Computed values

DFT-PBEsol run on Ge₃SSe₂ (P3̄m1) finished: ΔE_f = -0.25 eV atom⁻¹
PBE+U run on V₃CrO₆ (C2) finished: ΔE_f = -2.48 eV atom⁻¹
LAK run on LaYAl₂O₆ (R32) (remark: doubtful: it includes the strain energy of another functional's geometry) finished: ΔE_f = -3.63 eV atom⁻¹
PBE+D3(BJ) run on MgCdS₁₀ (C2/m) finished: ΔE_f = -0.19 eV atom⁻¹